{"formula": "CoSi2", "sg": "Fm-3m", "case": "free-standing 1.84 nm thick (111) film, 18 atomic layers, both faces Si-terminated and cut 0.77 Å above the next Co layer, with 8.2 H atoms/nm² adsorbed in an ordered layer on the top face", "xc": "r2SCAN meta-GGA", "optimized spacing between layers 1 and 2, counted from the top surface [angstrom]": 0.457, "optimized spacing between layers 2 and 3, counted from the top surface [angstrom]": 0.913, "optimized spacing between layers 3 and 4, counted from the top surface [angstrom]": 1.500}